DFT results

Task: estimate the r²SCAN result for Pd6NbMg (P4/mmm, No. 123).
Answer: ⟨V_Bader⟩(Mg) 5.5 Å^3, ⟨V_Bader⟩(Nb) 12.5 Å^3 and ⟨V_Bader⟩(Pd) 17.3 Å^3

Q: What does r²SCAN give for GaPt3Mg2 (R-3m, No. 166)?
A: The ⟨V_Bader⟩(Mg) is 6.2 Å^3, the ⟨V_Bader⟩(Pt) is 24.9 Å^3 and the ⟨V_Bader⟩(Ga) is 12.3 Å^3.

Task: estimate the r²SCAN result for Zn4Ti3Zr (P4/mmm, No. 123).
Answer: shear modulus 54.1 GPa, modulus of elasticity in tension 140 GPa, Poisson's ratio σ 0.29, calculated density 6.41 g/cm^3, bulk modulus 114 GPa and A^U 3.5

Q: What does r²SCAN+rVV10 give for FeN2Se2 (C2/m, No. 12)?
A: The L* is 61, the a* is 11, the b* value is -5 and the C* value in CIELAB color space is 12.

Task: estimate the r²SCAN result for TmLiSiO4 (Pnma, No. 62).
Answer: occupation n_5d per Tm atom 1.2, VBM-referenced center of mass of the occupied Tm 5d partial DOS -2.81 eV, occupation n_3p per Si atom 0.9, VBM-referenced center of mass of the occupied Si 3p partial DOS -3.68 eV, occupation n_2p per O atom 5.1 and VBM-referenced center of mass of the occupied O 2p partial DOS -2.08 eV

Q: What does r²SCAN give for CrCo3Ni (P-1)?
A: The Ni NQCC (absolute value) is 4.64 MHz and the highest NQR transition frequency for Ni is 2.32 MHz.

Task: estimate the r²SCAN result for Au4ScCa3 (P4/mmm, No. 123).
Answer: compression modulus 66 GPa

Task: estimate the r²SCAN result for 36H-SiC (P3m1).
Answer: E_hull 0.0 meV atom⁻¹, E_coh 6.44 eV/atom and calculated density 3.22 g/cm^3
Experiment gives SiC (4-layer polytype, P63mc) a density of 3.19 g/cm³ (ceramic, sintered, mixed 4H/6H, powder with 0.22 wt% O). Experiment gives SiC (phase not stated) a cohesive energy of 283 kcal/mol (heat of vaporization).

Q: What does r²SCAN give for NaLiHSiB3O8 (P21/c)?
A: The stiffness coefficient c46 is 12.5 GPa.

Q: What does r²SCAN give for Fe3Rh3Pt2 (Pmmm)?
A: The N(E_F) with SOC is 0.71 per eV per atom and the E_coh with spin-orbit coupling is 5.19 eV/atom.

Task: estimate the HSE result for V2FeSe4 (Cm, No. 8).
Answer: calculated E_gap 0.52 eV

Q: What does r²SCAN give for RuMg2Y3 (Cmmm, No. 65) (remark: metallic, and in good metals electrons carry most of the heat)?
A: The B/G is 1.94, the v_l is 4.50 km/s, the shear-wave speed c_s is 2.49 km/s, the mean sound speed is 2.77 km/s, the θ_D is 282 K and the minimum lattice thermal conductivity is 0.62 W m⁻¹ K⁻¹.

Task: estimate the r²SCAN shifted to the HSE06 gap result for PbAl2(SeO3)4 (P1).
Answer: principal refractive index at 589 nm (20° from b) 1.87, refractive index (589 nm, 29° from c) 1.97 and RI at 589 nm (vibration direction 25° from a) 1.99

Task: estimate the r²SCAN result for ZnMoTi2 (P4/mmm, No. 123).
Answer: volume per atom 15.4 Å^3/atom

Q: What does r²SCAN give for FeZn5 (Cmmm)?
A: The volume per atom is 13.4 Å^3/atom.

Task: estimate the r²SCAN shifted to the HSE06 gap result for FrRhF6 (R-3).
Answer: long-wavelength refractive index 1.73, ε_∞ 2.98, index of refraction n for 589 nm light 1.74, double refraction at long wavelengths 0.005, optical birefringence at 589 nm 0.085 and optical absorption edge at 1 μm⁻¹ (direct transitions only) 2.07 eV